DFT results

hydroxylated α-Al2O3(0001) surface with 15.3 bridging OH groups per nm², C atom (bonded to H, 2 C and Mg; one of 3 alike) of intact adsorbed MgCp2, adsorbed at a surface density of 0.73 × 10¹⁴ per cm²
functional: PBEsol ΔSCF on r2SCAN+rVV10 geometries
remark: its lab check passed, but had no case like this; partly dissociated, with a bond stretched by over 18%
E_B(C 1s) (adsorbate-free surface E_vac = 0, calibrated to one experimental line): 286.94 eV

(2×1)-reconstructed Si(100) surface with one Si–OH and one Si–H per dimer, all Si–OH on the same side of the row, C atom (in a molecule with no bond to the surface; bonded to 3 H and Si; one of 6 alike) of intact adsorbed SiMe3(NHSiMe3), adsorbed at a surface density of 0.85 × 10¹⁴ per cm²
functional: PBEsol ΔSCF on r2SCAN+rVV10 geometries
remark: its lab check passed, but had no case like this; the surface is metastable, as it has a lower form
E_B(C 1s) (adsorbate-free surface E_vac = 0, calibrated to one experimental line): 288.93 eV

fluorinated monoclinic HfO2(001), with 7.6 bridging F per nm², C atom (bonded to 2 H, C and S) of intact adsorbed EtSH, coverage 0.95 per nm²
functional: r2SCAN ΔSCF on r2SCAN+rVV10 geometries
remark: its lab check passed, but had no case like this; one of several forms of this termination; the surface is metastable, as it has a lower form
E_B(C 1s) (adsorbate-free surface E_vac = 0, calibrated to one experimental line): 291.21 eV

pristine (0001) facet of β-phase Si3N4, C atom (in C2H5Ga; bonded to 2 H, C and Ga) of reacted GaEt3 (split into C2H5Ga (on N) and 2 × C2H5 (on Si)), adsorbed at a surface density of 0.67 × 10¹⁴ per cm²
functional: HSE06 ΔSCF on r2SCAN+rVV10 geometries
remark: its lab check passed, but had no case like this; the surface is metastable, as it has a lower form; other products may be lower
E_B(C 1s) (adsorbate-free surface E_vac = 0, calibrated to one experimental line): 289.54 eV

non-crystalline SiO2 carrying 4.1 OH per nm² of surface, C atom (bonded to 2 H, O and C; one of 4 alike) of intact adsorbed Hf(OEt)4, adsorbed at a surface density of 0.34 × 10¹⁴ per cm²
functional: r2SCAN ΔSCF on r2SCAN+rVV10 geometries
remark: its lab check passed, but had no case like this; one small patch, and a learned potential made the glass; the surface is metastable, as it has a lower form; at best metastable, as a reacted form is lower
E_B(C 1s) (adsorbate-free surface E_vac = 0, calibrated to one experimental line): 291.86 eV

hydroxylated monoclinic ZrO2(-111), with 4.5 bridging OH per nm², C atom (bonded to 2 H, N and C; one of 4 alike) of intact adsorbed Zr(NEtMe)4, coverage 0.75 per nm²
functional: r2SCAN ΔSCF on r2SCAN+rVV10 geometries
remark: its lab check passed, but had no case like this; a bond of the surface opens
E_B(C 1s) (adsorbate-free surface E_vac = 0, calibrated to one experimental line): 289.87 eV

bare GaAs(110), C atom (bonded to H, 2 C and Co; one of 5 alike) of intact adsorbed CoCp(CO)2, coverage 0.74 per nm²
functional: r2SCAN ΔSCF on r2SCAN+rVV10 geometries
remark: its lab check passed, but had no case like this; less sure, as electrons probably drifted into a level that the hole pulls down
E_B(C 1s) (adsorbate-free surface E_vac = 0, calibrated to one experimental line): 290.62 eV

bare Cu(111), C atom (in CH3; bonded to 3 H, and to 3 Cu of the surface) of the adsorbed product of the step NMe2* → NMe* + CH3* (earlier: NMe2 is adsorbed alone), coverage 1.14 per nm²
functional: PBEsol ΔSCF on r2SCAN+rVV10 geometries
remark: its lab check passed, but had no case like this; the product may have lower forms
C 1s binding energy (referenced to the Fermi level, calibrated to one measured line): 283.83 eV